DFT results

Compound  Space group  Theory  Result
C5H11NO  P21/c  r²SCAN+rVV10  C 2p PDOS per atom integrated over occupied states 2.9; centroid of the occupied C 2p PDOS (E_VBM = 0) -3.92 eV; H 1s PDOS per atom integrated over occupied states 0.7; centroid of the occupied H 1s PDOS (E_VBM = 0) -4.55 eV; O 2p PDOS per atom integrated over occupied states 4.7; centroid of the occupied O 2p PDOS (E_VBM = 0) -2.38 eV
ScZrZn₂  No. 63  r²SCAN  average partial charge on scandium by Bader partitioning 1.44 e; average partial charge on zirconium by Bader partitioning 1.08 e; average partial charge on zinc by Bader partitioning -1.26 e
orthorhombic SrZrO₃  No. 62  r²SCAN + SOC  electronic band gap at the r2SCAN+SOC level 4.28 eV
NdAlGe₂O₇  No. 14  r²SCAN shifted to the HSE06 gap  long-wavelength limit of the optical refractive index n∞ 1.80; electronic contribution to the dielectric constant 3.24; 589 nm refractive index 1.82; static electronic birefringence 0.051; birefringence at 589 nm 0.053; Abbe number Vd 54